## triclinic BaAg2HfSe3S [P1]
AM05 results
remark: doubtful: the cells may differ in a second way, such as a distortion that only some of them made, so their differences needn't come from the stated change
alloy formation enthalpy from the I222 parent compounds BaAg2HfSe4 and BaAg2HfS4: -3.978 meV per atom